- Na6Ni3Si34 in R-3m: HSE06 calculated density 2.66 g cm⁻³, energy relative to the most stable decomposition products 29 meV atom⁻¹
- BeSi<sub>2</sub>C<sub>2</sub> in No. 156: r²SCAN bulk elastic modulus 173 GPa
- NaFePtO4 in Pmc21, temperature: 300, mass of: Pt, mass: 55.9: Boltzmann equation in r²SCAN+U, with Pt's mass set to 55.9 (remark: without scattering by spins) r2SCAN+U phonon thermal conductivity in the b direction at 300 K from the Boltzmann transport equation with one element's atomic mass changed 7.02 W m⁻¹ K⁻¹, κ<sub>ph</sub> ∥ c (300 K, phonon BTE, r2SCAN+U, mass of one atomic species changed) 5.93 W m⁻¹ K⁻¹
- Lu<sub>5</sub>CN<sub>4</sub> in No. 139: r²SCAN spin polarization of the current (negative for minority spin) 0.00 %, ħω_p (minimum over directions) 2.83 eV, largest principal plasma frequency 3.40 eV, ρ × λ 22.1 10⁻¹⁶ Ω m², minimum ρλ over the transport axes 20.7 10⁻¹⁶ Ω m², ρ × λ (worst-case axis) 25.9 10⁻¹⁶ Ω m²
- Li<sub>5</sub>NbO<sub>5</sub> in No. 12: r²SCAN magnetization M 0.00 μ_B/atom
- Pt3Ga2 in R-3c: PBEsol V/N 15.4 Å^3/atom
- LiBiSe<sub>2</sub> in No. 92: HSE06 calculated direct band gap 0.92 eV
- Hf<sub>4</sub>NbPtBi<sub>2</sub> in No. 140: r²SCAN V/N 21.0 Å^3/atom
- Ti<sub>3</sub>O<sub>4</sub>F in No. 63: PBEsol E<sub>f</sub> -2.91 eV per atom
- Pb<sub>2</sub>ZrO<sub>6</sub> in No. 58, carriers: electrons, per-atom: 0.1: r²SCAN r2SCAN-calculated critical temperature for superconductivity at an electron doping level of 0.1 per atom 17.4 K, superconducting critical temperature T<sub>c</sub> at an electron doping of 0.1 per atom (anisotropic theory, r2SCAN) 16.5 K, λ (r2SCAN, electron doping of 0.1 e/atom) 1.51, ω<sub>log</sub> (r2SCAN, electron doping of 0.1 e/atom) 10.8 meV
- MgTe2 in Pnnm: HSE06 calculated direct band gap 1.43 eV
- InS in C2/m, carriers: electrons: HSE06 with spin-orbit coupling where it matters, at 300 K electron density-of-states effective mass (HSE06) 0.60 m₀